First-principles data

Formula & Case & Functional & Remark & net energy change ΔE from infinitely separated reactants to the lowest-energy product structure found for the same dissociation (whether or not bonded as in the equation) [eV] \\
\hline
fluorinated (-111) surface of monoclinic HfO2 with 18.3 F atoms per nm² & etch step *HfF4 + HF(g) → *HfF4-F + H (on 1 O) (HF splitting its H-F bond), seven-coordinate hafnium site, initial bond distances 1.96, 1.98, 2.22 Å to oxygen and 2.01, 2.05, 2.14, 2.34 Å to fluorine, 1.31 nm² cell & ωB97M-V//r²SCAN+rVV10 & not checked against measurements; an adsorbed atom ends beneath the surface; other bonds change too; the surface is metastable, as it has a lower form & -0.06 \\